Task: estimate the HISS+SOC result for a (10-10) surface slab of Nb2RuAl3 intermetallic (slab thickness of about 13 Å, indexed in the ordered cell, Al atoms nearest the surface replaced with Ti).
Answer: theoretical band-gap energy 0.00 eV

Q: What does HSE06 hybrid DFT give for ScRu3Sn2 intermetallic (No. 164)?
A: The theoretical band-gap energy is 0.00 eV.

Q: What does HSE06 hybrid DFT give for Zr2Sn intermetallic (No. 62)?
A: The theoretical band-gap energy is 0.00 eV.

Task: estimate the HSE06 hybrid DFT result for the (11-20) surface of rubidium lithium mercury fluoride (RbLiHgF6) (No. 149) (t_film = 5.4 Å).
Answer: theoretical band-gap energy 1.59 eV

Q: What does HLE17 give for cesium potassium carbide (CsKC2) (No. 62)?
A: The theoretical band-gap energy is 4.53 eV.

Q: What does r2SCAN+SOC give for the (0 1 0) surface of Pt2Cu intermetallic (No. 63) (t_film = 11.5 Å)?
A: The theoretical band-gap energy is 0.00 eV.

Task: estimate the r2SCAN meta-GGA result for a (010) film of ScZrZn2 (about 14 Å thick ({110} on the underlying cubic axes), with Li for the outermost Sc).
Answer: theoretical band-gap energy 0.00 eV

Q: What does HISS give for the (1 1 1) surface of rubidium ruthenium iodide (Rb2RuI6) (No. 225) (t_film = 19.1 Å)?
A: The theoretical band-gap energy is 1.55 eV.

Q: What does rev-vdW-DF2 give for the (1 0 0) surface of CaMgIn intermetallic (No. 129) (t_film = 17.8 Å)?
A: The theoretical band-gap energy is 0.00 eV.

Q: What does HSE06 hybrid DFT give for the (0 1 0) surface of ZrO2 (zirconia) (No. 12) (t_film = 10.4 Å)?
A: The theoretical band-gap energy is 4.86 eV.
Experimentally, bulk ZrO2 (phase not stated) has a band gap of 5.8 eV.

Q: What does HSE06 hybrid DFT give for Ca2Ti2SO5 (No. 42)?
A: The theoretical band-gap energy is 3.71 eV.

Q: What does DFT (PBEsol) give for the (11-20) surface of magnesium copper sulfide (MgCuS2) (No. 156) (t_film = 5.7 Å)?
A: The theoretical band-gap energy is 0.00 eV.

Task: estimate the MS2 result for LiFeHfTiO6 (No. 146).
Answer: theoretical band-gap energy 1.69 eV

Q: What does HSE06 hybrid DFT give for the (11-20) surface of ZrNbRuC (P-6m2) (6.2 Å film)?
A: The theoretical band-gap energy is 0.00 eV.

Q: What does DFT (PBEsol) give for the (101) surface of Ba5Ca (P4/mmm) (13.7 Å film)?
A: The theoretical band-gap energy is 0.00 eV.

Q: What does MS-PBEl give for ScTi3AsP (No. 38)?
A: The theoretical band-gap energy is 0.00 eV.